Calculated properties

## ordered Hf0.25Zr0.75O2 in No. 15
revPBE results
remark: doubtful: it includes the strain energy of another functional's geometry
ΔE vs. P-4m2 order: 0.009 meV per atom

## BaGa2Al2 in No. 12
DFT (PBEsol) results
enthalpy of formation: -0.4 eV/atom

## Na4HgSb2 in No. 166
DFT (PBEsol) results
electron effective mass m*: 0.17 m_0

## CsBiF6 in No. 148, under +5.4% shear between [1-100] and [0001]
HSE06@PBE results
remark: doubtful: the cell may not be fully relaxed
computed direct band gap: 5.043 eV